1. WS3 [Pm-3m]: DFT (r2SCAN) average DOS within approximately ±0.2 eV of the Fermi level 0.610 states/eV per atom, mean carrier speed at the Fermi energy 5.369 10⁵ m/s, polycrystalline shear modulus in the Voigt-Reuss-Hill approximation 43.71 GPa, VRH Young's modulus 114.7 GPa, elastic constant C11 228.9 GPa, elastic constant C12 38.00 GPa
2. PtSi4 (platinum silicide) [P4/nbm, No. 125], -4.5% uniaxial strain along [100], other dimensions held: DFT (PBE) (remark: doubtful) strain energy per atom 20.39 meV/atom